DFT results

HfRh2Ni (P4/mmm)
functional: SCAN
density of states within about 0.2 eV of the Fermi level: 0.893 states/eV per atom
mean Fermi velocity: 3.438 10⁵ m/s

NbRuIrMo (Pmmm), at the lattice parameters of NbRuIrCo
functional: HSEsol
density of states within about 0.2 eV of the Fermi level: 0.730 states/eV per atom
mean Fermi velocity: 6.722 10⁵ m/s

SrAgZn2Ga (Imm2)
functional: HISS
density of states within about 0.2 eV of the Fermi level: 0.326 states/eV per atom

SrCu2GeP (I4mm)
functional: HSE
density of states within about 0.2 eV of the Fermi level: 0.193 states/eV per atom